DFT results

At the r²SCAN level, SnPbPd2Rb2 in Pm shows a resistivity at 300 K of 87.7 μΩ cm.

According to GGA-PBEsol, Pd2BaP4 in I4/mmm has a logarithmic mean energy of the phonons that couple of 16.0 meV and a product of λ and the phonons' mean square energy of 233 meV².

According to a learned potential, Reuss's bound at 300 K, on a structure that the potential relaxed and DFT didn't, MoHo2Si2 in P4/mbm has a Reuss bulk modulus at 300 K by a learned potential of 117.4 GPa.

According to DD-r2SCANH with spin-orbit coupling, Bi2SrO6 in P-31m has an excess of the least direct gap over the band gap by DD-r2SCANH of 0.11 eV.

According to r2SCAN+rVV10, AcTlTe2 in I41/amd has a volume of 38.8 Å³ per atom.

At the r2SCAN+rVV10 level, NbO4Cl in Pc shows a static dielectric constant of 21.5.

According to r²SCAN, RbKPdC2 in P3m1 has a volume of 25.2 Å³ per atom.

According to r2SCAN+D4, HgBiO2Br in P21/m has a density-of-states mass of the electrons of 0.90 mₑ, an electrons' least distance to the next band, among the states near their edge of 1.15 eV, an electron mass in the lightest direction of 0.47 mₑ, an electron mass in the heaviest direction of 1.42 mₑ, an electrons' distance to the next band at their edge of 1.47 eV and a density-of-states mass of the holes of 2.23 mₑ.